Calculated properties

DFT (r2SCAN) gives the (100) surface of ordered Li2Rh2Pd2Pt2Ge1.5Si1.5 (C2/m, No. 12) (remark: on (100), C next to Pt, O to Pd and Si) a r2SCAN CO2(g) dissociative chemisorption barrier of 0.32 eV, a DFT-r2SCAN reaction barrier for CO2 dissociation from the adsorbed molecular precursor of 0.65 eV, a transition-state energy ETS for dissociative adsorption of CO2 (r²SCAN) of 0.32 eV and a r2SCAN dissociative adsorption energy of CO2 (adjacent fragments) of -0.49 eV.

DFT (r2SCAN) predicts that the (001) surface of Rh3SnBi (Pnma, No. 62) (remark: on (001), next to Rh) has a r2SCAN CO2(g) dissociative chemisorption barrier of 0.72 eV, a DFT-r2SCAN reaction barrier for CO2 dissociation from the adsorbed molecular precursor of 0.90 eV and a transition-state energy ETS for dissociative adsorption of CO2 (r²SCAN) of 0.72 eV.